Simulation summary

Formula, Space group, Case, Functional, Result
rhombohedral ordered Sn0.75Ge0.25Te, R3m, ε_biax = -2.4% in the (10-10) plane, PBEsol, volume per atom 29.2 Å³/atom
ZrHf3O8, Cm, -, PBEsol, calculated min. direct gap 4.439 eV
monoclinic PdAg2Cu3Sn2, Pm, -0.8% [100] uniaxial strain, LDA, volume per atom 15.2 Å³/atom
ZrTiSi4, F222, -0.8% biaxial strain in the (010) plane, optB86b-vdW, average DOS within approximately ±0.2 eV of the Fermi level 0.355 states/eV per atom; strain-induced change in total energy 2.687 meV atom⁻¹; average of the two in-plane principal stresses (tension taken as positive) -3.398 GPa